Computed values

Compound	Symmetry	System	Functional	Result
InTaO3	R32	-	PBE	single-crystal elastic constant C44 25.40 GPa; polycrystalline Poisson's ratio ν (Hill average) 0.402; polycrystalline longitudinal sound velocity 4.325 km/s; v_t (polycrystal) 1.754 km/s; θ_D from elastic constants 238.4 K
PbCdSSe	No. 186	uniaxially strained by -2.25% along [0001]	GLLB-SC	computed min. direct gap 2.237 eV